DFT results

| formula | symmetry | system | theory | remark | result |
|---|---|---|---|---|---|
| W3Se2S4 | P3m1 | electrons | HSE06 + SOC | - | Seebeck coefficient S at T = 900 K and doping concentration 1e+18 cm⁻³ -626 μV/K; Seebeck coefficient S at T = 900 K and doping concentration 1e+19 cm⁻³ -445 μV/K; Seebeck coefficient S at T = 900 K and doping concentration 1e+20 cm⁻³ -252 μV/K; Seebeck coefficient S at T = 900 K and doping concentration 1e+21 cm⁻³ -107 μV/K |
| MgTeO3 | Pnma | holes | r2SCAN + SOC | - | Seebeck coefficient S at T = 900 K and doping concentration 1e+18 cm⁻³ 810 μV/K; Seebeck coefficient S at T = 900 K and doping concentration 1e+19 cm⁻³ 611 μV/K; Seebeck coefficient S at T = 900 K and doping concentration 1e+20 cm⁻³ 413 μV/K; Seebeck coefficient S at T = 900 K and doping concentration 1e+21 cm⁻³ 215 μV/K |
| ordered ZnSn₀.₅Si₀.₅N₂ | I4̄, No. 82 | electrons | r2SCAN + SOC | - | Seebeck coefficient S at T = 900 K and doping concentration 1e+18 cm⁻³ -443 μV/K; Seebeck coefficient S at T = 900 K and doping concentration 1e+19 cm⁻³ -251 μV/K; Seebeck coefficient S at T = 900 K and doping concentration 1e+20 cm⁻³ -96 μV/K |
| DyBi₂O₄Cl | P4/mmm, No. 123 | electrons | r2SCAN + SOC | - | Seebeck coefficient S at T = 900 K and doping concentration 1e+18 cm⁻³ -494 μV/K; Seebeck coefficient S at T = 900 K and doping concentration 1e+19 cm⁻³ -299 μV/K; Seebeck coefficient S at T = 900 K and doping concentration 1e+20 cm⁻³ -127 μV/K |
| Al2BiAs | I-42d | holes | r2SCAN + SOC | The undoped crystal's own electrons and holes change the coefficient by 10 μV/K or more up to 10¹⁸ per cm³ at 900 K, and the second set's often at heavier doping and lower temperature too. Those values hang on the gap, and on giving electrons and holes the same relaxation time. r2SCAN usually makes a gap too narrow. HSE06 gives these bands a gap of 1.08 eV | Seebeck coefficient S at T = 900 K and doping concentration 1e+18 cm⁻³ 556 μV/K; Seebeck coefficient S at T = 900 K and doping concentration 1e+19 cm⁻³ 419 μV/K; Seebeck coefficient S at T = 900 K and doping concentration 1e+20 cm⁻³ 234 μV/K; Seebeck coefficient S at T = 900 K and doping concentration 1e+21 cm⁻³ 93 μV/K |
| magnesium hafnate (MgHfO₃) | R3c, No. 161 | holes | r2SCAN + SOC | - | Seebeck coefficient S at T = 900 K and doping concentration 1e+18 cm⁻³ 896 μV/K; Seebeck coefficient S at T = 900 K and doping concentration 1e+19 cm⁻³ 698 μV/K; Seebeck coefficient S at T = 900 K and doping concentration 1e+20 cm⁻³ 500 μV/K; Seebeck coefficient S at T = 900 K and doping concentration 1e+21 cm⁻³ 303 μV/K |
| antifluorite rubidium telluride | - | holes | r2SCAN + SOC | The holes are so heavy that they may hop rather than move in bands, which the calculation assumes | Seebeck coefficient S at T = 900 K and doping concentration 1e+18 cm⁻³ 810 μV/K; Seebeck coefficient S at T = 900 K and doping concentration 1e+19 cm⁻³ 612 μV/K; Seebeck coefficient S at T = 900 K and doping concentration 1e+20 cm⁻³ 413 μV/K; Seebeck coefficient S at T = 900 K and doping concentration 1e+21 cm⁻³ 212 μV/K |
| AgAlTeSe | I212121 | holes | HSE06 + SOC | - | Seebeck coefficient S at T = 900 K and doping concentration 1e+18 cm⁻³ 721 μV/K; Seebeck coefficient S at T = 900 K and doping concentration 1e+19 cm⁻³ 523 μV/K; Seebeck coefficient S at T = 900 K and doping concentration 1e+20 cm⁻³ 330 μV/K; Seebeck coefficient S at T = 900 K and doping concentration 1e+21 cm⁻³ 159 μV/K |
| zirconium pentatelluride (ZrTe₅) | Cmcm, No. 63 | electrons | r2SCAN + SOC | The undoped crystal's own electrons and holes change the coefficient by 10 μV/K or more up to 10¹⁹ per cm³ at 300 K, up to 10²⁰ at 600 K and up to 10²⁰ at 900 K, and the second set's often at heavier doping and lower temperature too. Those values hang on the gap, and on giving electrons and holes the same relaxation time. r2SCAN usually makes a gap too narrow. HSE06 gives these bands a gap of 0.07 eV | Seebeck coefficient S at T = 900 K and doping concentration 1e+18 cm⁻³ -32 μV/K; Seebeck coefficient S at T = 900 K and doping concentration 1e+19 cm⁻³ -45 μV/K; Seebeck coefficient S at T = 900 K and doping concentration 1e+20 cm⁻³ -142 μV/K; Seebeck coefficient S at T = 900 K and doping concentration 1e+21 cm⁻³ -120 μV/K |
| ordered Ge₀.₇₅Si₀.₂₅O₂ | P3₂21, No. 154 | electrons | r2SCAN + SOC | - | Seebeck coefficient S at T = 900 K and doping concentration 1e+18 cm⁻³ -539 μV/K; Seebeck coefficient S at T = 900 K and doping concentration 1e+19 cm⁻³ -342 μV/K; Seebeck coefficient S at T = 900 K and doping concentration 1e+20 cm⁻³ -160 μV/K |
| Rb₂LaNb₂O₇Cl | P4/mmm, No. 123 | electrons | r2SCAN + SOC | - | Seebeck coefficient S at T = 900 K and doping concentration 1e+18 cm⁻³ -608 μV/K; Seebeck coefficient S at T = 900 K and doping concentration 1e+19 cm⁻³ -410 μV/K; Seebeck coefficient S at T = 900 K and doping concentration 1e+20 cm⁻³ -214 μV/K; Seebeck coefficient S at T = 900 K and doping concentration 1e+21 cm⁻³ -48 μV/K |
| BaSn₂O₃ | C2/c, No. 15 | holes | r2SCAN + SOC | - | Seebeck coefficient S at T = 900 K and doping concentration 1e+18 cm⁻³ 667 μV/K; Seebeck coefficient S at T = 900 K and doping concentration 1e+19 cm⁻³ 473 μV/K; Seebeck coefficient S at T = 900 K and doping concentration 1e+20 cm⁻³ 277 μV/K; Seebeck coefficient S at T = 900 K and doping concentration 1e+21 cm⁻³ 100 μV/K |
| LuYO₂(O₂) | Cm, No. 8 | electrons | HSE06 + SOC | - | Seebeck coefficient S at T = 900 K and doping concentration 1e+18 cm⁻³ -825 μV/K; Seebeck coefficient S at T = 900 K and doping concentration 1e+19 cm⁻³ -626 μV/K; Seebeck coefficient S at T = 900 K and doping concentration 1e+20 cm⁻³ -428 μV/K; Seebeck coefficient S at T = 900 K and doping concentration 1e+21 cm⁻³ -232 μV/K |
| Bi3O4Cl | C2/c | holes | r2SCAN + SOC | - | Seebeck coefficient S at T = 900 K and doping concentration 1e+18 cm⁻³ 773 μV/K; Seebeck coefficient S at T = 900 K and doping concentration 1e+19 cm⁻³ 575 μV/K; Seebeck coefficient S at T = 900 K and doping concentration 1e+20 cm⁻³ 376 μV/K; Seebeck coefficient S at T = 900 K and doping concentration 1e+21 cm⁻³ 175 μV/K |
| LaBi₅O₉ | Cm, No. 8 | electrons | HSE06 + SOC | - | Seebeck coefficient S at T = 900 K and doping concentration 1e+18 cm⁻³ -675 μV/K; Seebeck coefficient S at T = 900 K and doping concentration 1e+19 cm⁻³ -476 μV/K; Seebeck coefficient S at T = 900 K and doping concentration 1e+20 cm⁻³ -280 μV/K; Seebeck coefficient S at T = 900 K and doping concentration 1e+21 cm⁻³ -99 μV/K |
| Th3P4 | I-43d | holes | r2SCAN + SOC | The undoped crystal's own electrons and holes change the coefficient by 10 μV/K or more up to 10¹⁹ per cm³ at 600 K and up to 10²⁰ at 900 K, and the second set's often at heavier doping and lower temperature too. Those values, of which some even have their sign reversed, hang on the gap, and on giving electrons and holes the same relaxation time. r2SCAN usually makes a gap too narrow. HSE06 gives these bands a gap of 0.55 eV | Seebeck coefficient S at T = 900 K and doping concentration 1e+18 cm⁻³ -58 μV/K; Seebeck coefficient S at T = 900 K and doping concentration 1e+19 cm⁻³ 53 μV/K; Seebeck coefficient S at T = 900 K and doping concentration 1e+20 cm⁻³ 337 μV/K; Seebeck coefficient S at T = 900 K and doping concentration 1e+21 cm⁻³ 184 μV/K |